{"formula": "electron-attachment-induced cleavage of vapor-phase MoBr4 into neutral MoBr3 and the atomic bromine anion", "xc": "CCSD(T)//ωB97X-D3(BJ)", "remark": "not checked against measurements", "0 K thermochemical limit for the reaction [eV]": -0.45}
{"formula": "substitutional Ni on Si sites at the Σ11 (113)[1-10] symmetric tilt grain boundary of fluorite-type NiSi2", "case": "antisite atoms at a planar density of 1 per 0.72 nm²", "xc": "DFT (r2SCAN)", "remark": "not checked against measurements", "antisite-induced change in the ideal work of separation, per antisite atom, in the Rice-Wang model (negative if cohesion is weakened), antisite atom at the lowest-energy site on either fracture surface [eV]": 0.67, "work-of-separation change per unit area with the antisite atom at its lowest-energy site on either fracture surface [J/m^2]": 0.15, "free-surface segregation energy in NiSi2, antisite at its most stable site on either fracture surface, referenced to a bulk substitutional site (negative if bound) [eV]": 0.92}